{"formula": "an extra Ni atom in amorphous Ga2O3", "case": "charge +2, mean over cells' lowest sites", "xc": "r2SCAN", "remark": "this method missed its lab check; a learned potential made the glass", "NN distance around Ni [Å]": 1.91}
{"formula": "interstitial Ni in amorphous Si2N2O", "case": "net charge -1, mean of per-cell minimum-energy sites", "xc": "r2SCAN", "remark": "this method missed its lab check; a learned potential made the glass; the guest binds to a flaw of the glass in some cells", "NN distance around Ni [Å]": 2.02}
{"formula": "extra Ni atom in amorphous SiO2 with one OH group per six Si", "case": "net charge -1, mean of per-cell minimum-energy sites", "xc": "r2SCAN", "remark": "this method missed its lab check; the glass is a bond-switching model", "NN distance around Ni [Å]": 1.60}